Calculated properties

Calculations on Cl_O–H_i in cuprite Cu2O (charge 0, atom: Cu with 1 O at 1.96 Å, 1 Cl at 2.19 Å and 2 Cu at 2.41 to 2.52 Å, part of the defect) with r²SCAN yield a ground-state partial charge on copper from Bader analysis of 0.43 e and a shift in the QTAIM atomic charge of Cu from its value in the defect-free crystal of -0.12 e. With r²SCAN on HSE06 geometries, we obtain for Sc on Ga's site next to interstitial N in wurtzite GaN [P63mc] (charge +1, spin 1, about Cs symmetry, nucleus: N with 1 N at 1.26 Å, 2 Ga at 1.98 Å and 1 Sc at 2.59 Å, part of the defect, 1.26 Å from the atom with the most spin) a ¹⁴N quadrupole coupling constant e²qQ/h of 0.68 MHz and a net spin within the atom's Voronoi cell of 0.710 electrons. Calculations on C on Al's site next to Hf on Al's site in α-Al2O3 [R-3c] (charge +1, spin 1/2, about C3 symmetry, nucleus: Al with 6 O at 1.77 to 2.21 Å, 3.0 Å from the atom with the most spin, mean of 3 alike) with r²SCAN on HSE06 geometries (remark: this charge is never the stable one) yield a net spin within the atom's Voronoi cell of 0.003 electrons. With r²SCAN with HSE06 band edges, we obtain for Na replacing Sc in cubic scandia (lattice site of multiplicity 8 and Wyckoff letter a, bonded to 6 O, bond lengths averaging 2.12 Å) (remark: a further charge may be stable) a lowest stable charge state q of -2 e. Calculations on an individual H atom on a suspended single-layer h-BN membrane with an isolated nitrogen monovacancy (relaxed defect not equivalent on both faces, the upper face chosen by convention) with r²SCAN+rVV10 (remark: only between two bound sites, not for getting free; leaving the opening costs more) yield a zero-point correction to the barrier to pass through the sheet from where it lands (from above) of 0.01 eV. Calculations on the fragmentation of adsorbed HCN into adsorbed CH and one nitrogen adatom on the Si-terminated (112) face of tetragonal WSi2 with silicon predeposited at an areal density of 14.5 atoms/nm² (surface cell area 1.24 nm²) with rev-vdW-DF2 (remark: not checked against measurements; an adsorbed state may be short-lived; the search may have missed a lower arrangement of the layer) yield a Δ_rE for separately adsorbed species of -1.96 eV. With r²SCAN molecular dynamics, we obtain for the recoil ejection of Cl from the surface of hydroxylated monoclinic HfO2(001), with 7.6 bridging OH per nm², then modified (added HCl: 0.9 per nm²) (kick along the outward normal to the Cl atom, which has 1 Cl-Hf bond to the surface and is outermost, 1.06 nm² cell at 0 K, one trajectory after a recoil of 6.365 eV) a net potential-energy increase ΔE_p after 8.8 fs of 0.47 eV, a net potential-energy increase ΔE_p after 17.8 fs of 1.18 eV, a net potential-energy increase ΔE_p after 28.3 fs of 1.88 eV, a net potential-energy increase ΔE_p after 38.8 fs of 2.43 eV and a net potential-energy increase ΔE_p after 50.8 fs of 2.92 eV. With RPBE, we obtain for N diffusion along the Σ13 (31-40)[0001] symmetric tilt grain boundary in hcp Ru (remark: the same calculation in r2SCAN missed its lab check) an interstitial N migration energy along [0001] of 0.51 eV and an interstitial N migration energy along [5-720] of 1.57 eV. Calculations on the ligand transfer F* + B(CH3)3 → CH3* + BF(CH3)2, which hands CH3 to a top Zr atom (originally bonded to 6 F) on (100) face of β-ZrF4 (1.54 nm² surface cell) with HSE06-D3(BJ)//r²SCAN+rVV10 (remark: r2SCAN+rVV10 missed its lab check on barriers; a lower path may exist) yield an energy barrier from the adsorbed state of 0.52 eV, a transition-state energy relative to the separated reactants of 0.21 eV, a reverse reaction barrier with the products still adsorbed of 0.23 eV and a maximum energy climb along the path through desorption, from any state to a later one of 1.02 eV. With rev-vdW-DF2, we obtain for H2O2* on Mo(110) at an EtCp precoverage of 2.3 nm⁻² (surface cell area 1.75 nm²) (remark: an adsorbed state may be short-lived) a q_Bader(ads) of -0.13 e, an adsorbate-induced work function change of 0.15 eV and a largest harmonic frequency of the adsorbed species of 3575 cm-1. With harmonic transition-state theory on optB88-vdW//rev-vdW-DF2, we obtain for the conversion of adsorbed N2H4 to adsorbed NH2NH plus adsorbed hydrogen on Ir(211) covered beforehand by 1.6 hfac per nm² (1.82 nm² cell, hfac: hexafluoroacetylacetonate) (remark: the same calculation in rev-vdW-DF2 missed its lab check on clean surfaces' barriers) a log10(k_1/s⁻¹), forward step, T = 200 °C of 3.4, a log10(k_1/s⁻¹), forward step, T = 300 °C of 5.1, a log10(k_1/s⁻¹), forward step, T = 400 °C of 6.2 and a log10 of the reverse reaction rate per site in s⁻¹ at unit coverages and 300 °C of 3.9. Calculations on the reaction O-SiHCl2* + N2O → O-SiCl2(OH)* + N2 (oxidant's insertion; following O-H* + SiHCl3 → O-SiHCl2* + HCl; the grafted Si is bonded to one O of the surface) on α-cristobalite SiO2(101) surface with 4.9 single silanol groups/nm² (1.63 nm² supercell) with r²SCAN+rVV10 yield a TS bond length of the new Si-O bond of 1.84 angstrom, a TS bond length of the new H-O bond of 1.68 angstrom, a saddle-point distance R(Si···H) of the bond broken in the reaction of 1.54 angstrom, a saddle-point distance R(O···N) of the bond broken in the reaction of 1.51 angstrom and a lower limit of the transition-state imaginary vibrational frequency of 911 cm-1. Calculations on Tc_Ti in rutile TiO2 (charge 0, spin 3/2, about D2h symmetry, nucleus: O with 2 Ti at 1.94 to 1.96 Å and 1 Tc at 1.99 Å, 1.99 Å from the atom with the most spin, mean of 4 alike) with r²SCAN on HSE06 geometries (remark: in a test radical the isotropic part was over 25% off the all-electron value) yield an isotropic ¹⁷O hyperfine constant A_iso of -2.86 MHz and an axial component of the ¹⁷O hyperfine tensor, (A∥ − A_iso)/2 of 2.28 MHz. With LAK on r²SCAN geometries, we obtain for an O atom (bonded to 1 In, 1 Ga and 1 Zn; to 1 In, 2 Ga and 1 Zn without the defect; 3.09 Å from the defect) at an O vacancy (charge +2; the missing O was bonded to 1 In and 2 Ga; nearest metals Ga at 1.8 Å, In at 2.4 Å, Ga at 2.7 Å, Ga at 3.2 Å and In at 3.6 Å) in amorphous In-Ga-Zn oxide (In:Ga:Zn = 1:1:2) (remark: such values missed their lab check; a learned potential made the glass) a ¹⁷O quadrupolar coupling constant C_Q of 3.77 MHz. With binary-encounter-Bethe (BEB) theory on G0W0 levels//ωB97X-D3(BJ), we obtain for gaseous Rh(chd) (name: (1,3-cyclohexadiene)rhodium) (remark: not checked against measurements) a k_iz (Maxwellian, T_e = 2 eV) of 2.6e-15 m³/s, a k_iz (Maxwellian, T_e = 3 eV) of 1.3e-14 m³/s, a k_iz (Maxwellian, T_e = 5 eV) of 5.5e-14 m³/s and a k_iz (Maxwellian, T_e = 10 eV) of 2.2e-13 m³/s. With r²SCAN molecular dynamics, we obtain for a struck O lattice atom in InGaZnO4 (Ga/Zn-ordered layered cell with b shortest and c longest, coordinated by 1 Ga and 3 In, 182-atom cell, 0 K, kick direction [-0.05 1 0.05], 39° off the closest bond direction, missing the O atom 3.3 Å downrange by 0.5 Å) a peak kinetic energy of any non-PKA atom (11.9 eV recoil) of 0.7 eV, a peak kinetic energy of any non-PKA atom (14.3 eV recoil) of 0.8 eV and a peak kinetic energy of any non-PKA atom (17.2 eV recoil) of 1.9 eV. With r²SCAN+rVV10, we obtain for a free-standing (111) film of 5 cation layers cut from cubic (Fm-3m) ZrO2 (with 2 × (O replaced by 2 F) on each face per 45 Å² cell) (remark: not checked against measurements; the film left that phase as it relaxed, and what it became depends on the search) a surface excess stress per side of the slab, parallel to the 7.18 Å cell axis (negative if compressive) of 1.86 N/m, a surface excess stress per side of the slab, at right angles to the 7.18 Å cell axis (negative if compressive) of 1.86 N/m and an absolute excess shear stress per surface along the 7.18 Å lattice vector of 0.00 N/m. Calculations on a Cl atom (bonded to Ta) of intact adsorbed TaCl5 on clean (110) surface of RuAl (adsorbed at an areal density of 1.00/nm²) with PBEsol ΔSCF on r²SCAN+rVV10 geometries (remark: not checked against measurements; at best metastable, as a reacted form is lower; a charge-transfer final state, so the main line may lie higher) yield a ΔE_B(Cl 2p3/2) + Φ(adsorbate-free surface), relative to the average over 5 Cl bonded to Ta in gaseous TaCl5 of -3.42 eV. Calculations on gaseous SiH2FCl (name: chlorofluorosilane) with G0W0@ωB97X-D3(BJ)//ωB97X-D3(BJ) (remark: not checked against measurements) yield an electron binding energy of occupied level 7, numbered downward from the highest with degenerate levels taken together of 25.9 eV and an electron binding energy of occupied level 8, numbered downward from the highest with degenerate levels taken together of 37.7 eV. With HSE, we obtain for Fe_Ga–Si_Ga in monoclinic Ga2O3 (charge +1, spin 5/2, on the Ga site with 4 O at a mean 1.84 Å and the Ga site with 6 O at a mean 2.00 Å, about Cs symmetry, nucleus: O with 3 Ga at 1.87 to 2.09 Å and 1 Fe at 2.12 Å, 2.12 Å from the atom with the most spin, mean of 2 alike) an atomic p spin population ρ_p (PAW sphere) of 0.056 electrons. Calculations on the dissociation of adsorbed CH3O into adsorbed HCHO and H on Rh(100) with optB88-vdW//rev-vdW-DF2 (remark: not checked against measurements) yield a Δ_rE for separately adsorbed species of -0.22 eV. Calculations on Hf_In–N_O in bixbyite In2O3 [No. 206] (q = 0, point group C1) with HSE06 at r²SCAN's lattice yield a nitrogen–hafnium bond distance in the defect center of 2.071 angstrom. With transition-state theory on RPBE//r²SCAN+rVV10, we obtain for the reaction BH3 → BH2* + H* (dissociative adsorption) on pristine Co(0001) surface (0.84 nm² surface cell) (remark: r2SCAN+rVV10 missed its lab check on barriers) a base-10 logarithm of the rate constant (s⁻¹) at 100 °C, with the adsorbed state as the initial state of 11.0, a base-10 logarithm of the rate constant (s⁻¹) at 200 °C, with the adsorbed state as the initial state of 11.6, a base-10 logarithm of the rate constant (s⁻¹) at 300 °C, with the adsorbed state as the initial state of 11.9 and a base-10 logarithm of the rate constant (s⁻¹) at 400 °C, with the adsorbed state as the initial state of 12.2. Calculations on NH2 adsorbed on a fluorinated hexagonal La2O3(0001) surface carrying 15.0 F atoms per nm² (molecular adsorption, coverage 0.83 nm⁻²) with r²SCAN+rVV10 (remark: not checked against measurements; one of several forms of this termination; the surface is metastable, as it has a lower form) yield an adsorbate binding energy E_b (more negative = stronger binding) of -0.75 eV. With LAK on r²SCAN geometries, we obtain for wz-CdS (P6_3mc) with 1.39% I substitution on the S sublattice, 2.8×10²⁰ cm⁻³ (periodic impurity array (q = 0), undoped r2SCAN+rVV10 latt. params., w/o SOC) (remark: not checked against measurements) a number of free electrons per dopant atom of 1. With LAK on r²SCAN geometries, we obtain for an O atom (bonded to 1 In, 1 Ga and 1 Zn; 3.24 Å from the defect) at interstitial H (charge -1; as a hydroxyl; nearest metals Zn at 2.6 Å, Zn at 2.7 Å, Zn at 2.9 Å, Ga at 3.0 Å and In at 3.2 Å) in amorphous In-Ga-Zn-O (In:Ga:Zn = 1:3:6) (remark: such values missed their lab check; a learned potential made the glass; it may ionize in a larger cell; metals trap two of the electrons, and in HSE06 such forms are almost never as stable as charge +1) a ¹⁷O quadrupolar coupling constant C_Q of 4.65 MHz. With RPBE on rescaled rev-vdW-DF2 geometries, we obtain for Ge in place of one Si atom 0.4 Å below the Sc-terminated ScSi(010) surface (axes c < a < b) (remark: the same calculation in rev-vdW-DF2 missed its lab check on pure metals; run without spin, though it may be magnetic) an E_sub (Ge replacing Si, solid Ge and Si as references) of -0.06 eV. With r²SCAN, we obtain for niobium diffusion via vacancies in RhAl [No. 221] (occupying the Al lattice site, associated with a missing Al atom) (remark: this method missed its lab check) an activation energy for diffusion with a frozen-in vacancy concentration of 2.84 eV. With r²SCAN, we obtain for an O atom (bonded to 4 In; 2.66 Å from the defect) at an O vacancy holding two H (charge 0; as two H on metals; the missing O was bonded to 3 In; nearest metals In at 2.1 Å, In at 2.2 Å, In at 2.2 Å, In at 3.0 Å and In at 3.4 Å) in amorphous In-Ga-Zn-O (In:Ga:Zn = 4:1:1) (remark: such values missed their lab check; a learned potential made the glass) a ¹⁷O quadrupolar coupling constant C_Q of -1.77 MHz and an EFG asymmetry parameter η of 0.72. With ωB97M-V/SMD//B3LYP-D4, we obtain for Si-Si back-bond oxidation of edge SiF2-Si on an H-saturated Si10 cluster mimicking a (100) silicon face, by peroxyacetic acid and HF in water (microsolvated by 3 additional waters, 1 M etchant with its components preassociated, oxidation via a stepwise route) (remark: this method missed its lab check) a free energy of the pre-reaction complex with respect to the isolated reactants at 25 °C of 20.0 kJ mol⁻¹, a Gibbs energy of activation for TS1 measured from the separated reactants (Si-O formation and H transfer, 25 °C) of 38.4 kJ mol⁻¹, a G(adduct intermediate) − G(separated reactants) at 25 °C of 38.0 kJ mol⁻¹, a Gibbs energy at 25 °C of the 2nd TS (forming bond Si–O, breaking bonds Si–Si and O–O, 2 hydrogen transfers) minus that of the separated reactants of 57.8 kJ mol⁻¹ and a relative Gibbs energy of the post-reaction complex (25 °C, separated reactants as zero) of -516.1 kJ mol⁻¹. With DD-PBE0 on r²SCAN geometries, we obtain for a single interstitial Ni atom in a-GeO2 (charge state q = 0, arithmetic mean over cells) (remark: not checked against measurements; a learned potential made the glass; charge or spin leaves the guest in some cells; an electronic state is unsure) a diffusion barrier for 10 Å of travel starting at the global-minimum site of 2.99 eV. Calculations on intergranular fluorine diffusion along the Σ3(111)[1-10] symmetrical tilt boundary in fcc copper with r²SCAN (remark: this method missed its lab check) yield an excess energy of F on a substitutional site over the most favorable F configuration there of 0.00 eV, a substitutional fluorine–copper vacancy pair energy relative to the most stable fluorine state there of 0.45 eV and an energy difference between interstitial F and the most stable state of F there of 0.82 eV.